Simulation summary

Task: estimate the r2SCAN molecular dynamics result for the recoil ejection of O from the surface of rearranged form of fluorinated wurtzite ZnO(10-10), with F (T = 0 K, cell area A = 1.34 nm², outward recoil ⊥ surface, O bound to 3 substrate Zn atoms, height −1.73 Å relative to the topmost atom) (remark: not checked against measurements).
Answer: outward kinetic energy left to the O once it has escaped (estimated after a recoil of 7.284 eV) 0.17 eV and outward kinetic energy left to the O once it has escaped (estimated after a recoil of 9.672 eV) 2.74 eV

Q: What does r2SCAN molecular dynamics give for the recoil ejection of O from the surface of initially clean Cu(111) with 1.5 O atoms added per nm² (primary knock-on atom O in the topmost position, 3 O–Cu bonds to the slab, directed along the normal toward vacuum, 0.66 nm² cell, 0 K) (remark: not checked against measurements)?
A: The outward kinetic energy left to the O once it has escaped (estimated after a recoil of 6.88 eV) is 2.07 eV.